Calculated properties

At the rev-vdW-DF2 level, cyclo[CH2CH2CH2CH2CHCH] adsorbed on MoSi2(112), tetragonal polymorph, Si-terminated (remark: this method missed its lab check) shows an adsorption energy ΔE_ads (exothermic negative) of -1.28 eV and a reaction energy of formation from gaseous CH4 and gaseous H2 of 3.95 eV.

At the ωB97M-V/SMD//B3LYP-D4 with 12 explicit outer waters level, [MoO3(C2H5O2)]⁻ dissolved in water (trigonal bipyramidal, singlet, ligand bound by 1 alcohol O and 1 alcohol OH, protonated at coordinated alcohol O; ligand, in any protonation state: ethylene glycol) shows a total intrinsic atomic orbital (IAO) charge on the outer waters of -0.30 e.

According to ωB97M-V//PBE0-D3(BJ), the gas-phase reaction Al(CH2CHCH2)(CH3)2 → AlH(CH3)2 + CH2CCH2 (remark: this method missed its lab check on main-group barriers; a bond opens before this saddle, over an unknown barrier) has a one-step enthalpy of activation, 298 K of 183.4 kJ/mol.

At the harmonic transition-state theory on rev-vdW-DF2 level, the reaction CH3CH2OH* + Cl* → CH3CH2O* + HCl* on the W(110) surface (remark: this method missed its lab check on barriers; a lower path, on which other bonds change too, may exist) shows a log₁₀(k1/s⁻¹), forward step, per site with θ = 1 for each adsorbed reactant, T = 200 °C of 0.6, a log₁₀(k1/s⁻¹), forward step, per site with θ = 1 for each adsorbed reactant, T = 300 °C of 3.0, a log₁₀(k1/s⁻¹), forward step, per site with θ = 1 for each adsorbed reactant, T = 400 °C of 4.6 and a log10(k_rev/s⁻¹) at 300 °C, per site at unit coverages of 8.8.

At the DFT-HSE06 level, a carbon–silicon divacancy in zinc blende SiC (ground-state structure at each charge state q) (remark: not checked against measurements) shows a (−/0) level relative to the valence band maximum of 2.11 eV, a pressure coefficient of ε(0/-1) − EV of 2 meV/GPa and a pressure dependence of the (0/-1) level depth below EC, d(EC − ET)/dP of -4 meV/GPa.

According to rev-vdW-DF2 on r2SCAN+rVV10 geometries, one Pd atom on free-standing monolayer 1H-WSe2 with one W vacancy (remark: the same calculation in r2SCAN+rVV10 missed its lab check) has an adsorption energy at the most stable site, relative to the isolated atom (positive = bound) of 5.70 eV, an ETS − E_free atom for penetration through the sheet of -5.66 eV, an energy at the most stable site relative to an adatom on the pristine sheet of -3.74 eV and a saddle-point energy for permeation through the sheet, relative to an adatom on the pristine sheet of -3.70 eV.

According to ωB97M-V//ωB97X-D3(BJ), the gas-phase ion-pair formation e⁻ + YCl3(NHMe2) → YCl2(NHMe2)⁺ + Cl⁻ + e⁻ (remark: not checked against measurements) has an Eth (thermochemical, 0 K) of 7.56 eV.

At the DFT-r2SCAN level, wurtzite AlN co-doped with Zn (25% of cation sites) and Ti (25% of cation sites) (cell relaxed to zero stress, single Al24Zn12Ti12N48 SQS, all units switched together via the layered hexagonal phase) (remark: the same calculation in r2SCAN+rVV10 missed its lab check; real films switch at far lower fields) shows an ideal coercive field from the steepest point of the switching energy profile, forward of 17.0 MV/cm and a theoretical intrinsic coercivity from the steepest slope of the polarization-reversal path, backward of 16.2 MV/cm.